Task: estimate the self-consistent phonons (a learned potential corrected by PBEsol, on DFT's structure as the potential relaxed it when warm) result for NaN3 (sodium azide) (P6_3/mmc) (temperature: 300).
Answer: static ω_min in the superlattice (300 K, SCPH, PBEsol-corrected MLIP) -14 cm⁻¹, static SCPH frequency of the lowest cell-doubling mode at 300 K with a PBEsol-corrected potential -14 cm⁻¹, lowest optical phonon frequency at Γ in the static limit at 300 K from SCPH with a PBEsol-corrected interatomic potential 21 cm⁻¹, anharmonicity metric σA (SCPH, T = 300 K, relaxed with an MLFF corrected to the PBEsol level) 0.29, volume per atom at 300 K (SCPH, PBEsol-corrected ML potential) 15.14 Å^3/atom and F_vib(300 K) from SCPH with a PBEsol-corrected MLIP 57.8 meV atom⁻¹